The (001) surface of Cr1 Sb1 Se1 (P213, No. 198) (6.3 Å thick) was studied in DFT-HSE06, where its computed E_gap equals 0.4 eV.
Within DFT-HSE06, the (100) surface of Co1 Ru1 Sc4 (I422, No. 97) (12.5 Å thick) is found to have a computed E_gap of 0.0 eV.
The (11-20) surface of Al2 Ni1 Sr1 (R3m, No. 160) (4.2 Å thick) was studied in DFT-PBEsol, where its computed E_gap equals 0.0 eV.
Within DFT-r2SCAN, the (010) surface of Ca1 Mg2 Rh1 (Pnma, No. 62) (7.8 Å thick) is found to have a computed E_gap of 0.0 eV.
Within DFT-HSE06, the (100) surface of Ti5In2Bi (I4/mmm) (8.4 Å film) is found to have a computed E_gap of 0.0 eV.
Au1 Co2 Hf2 (P4/mbm, No. 127) was studied in HSE03, where its computed E_gap equals 0.0 eV.
Ag2 Ba1 Zn2 (I4/mmm, No. 139) was studied in DFT-HSE06, where its computed E_gap equals 0.0 eV.
Within optB86b-vdW, the (100) surface of MgLaIrGe2 (I-4m2) (6.2 Å film) is found to have a computed E_gap of 0.0 eV.